Calculated properties

- freestanding (101)-oriented ZrO2 thin film 8 cation layers thick, cut from the ferroelectric orthorhombic Pca2_1 phase, bulk P ∥ c, 1 × [substitutional N_O on the +P face, H⁺(ads) on the −P face] per 37 Å² cell: r2SCAN+rVV10 (remark: not checked against measurements; sensitive to the arrangement of H; the k-mesh can miss a band edge) bulk-referenced electron affinity (positive polarization face) 2.09 eV, electron affinity from the bulk CBM at the negative polar surface 1.64 eV
- free-standing (001) slab of nonpolar orthorhombic (Pbcn) Hf0.5Zr0.5O2 with 5 cation layers, clean slab, Hf and Zr on alternating planes, indexed to a 5.0 × 5.7 × 5.2 Å bulk cell: r2SCAN+rVV10 (remark: not checked against measurements; the k-mesh can miss a band edge) mean electron affinity χ of the two faces, referenced to the bulk conduction band minimum 2.39 eV
- freestanding (010)-oriented HfO2 thin film 6 cation layers thick, cut from the ferroelectric orthorhombic Pca2_1 phase, polar c axis, 2×1 supercell, clean surfaces: r2SCAN+rVV10 (remark: not checked against measurements; the k-mesh can miss a band edge) bulk-based electron affinity of the surface with the higher vacuum level 3.58 eV, electron affinity (EA) based on the bulk conduction band edge, on the side where the vacuum level is lower 3.55 eV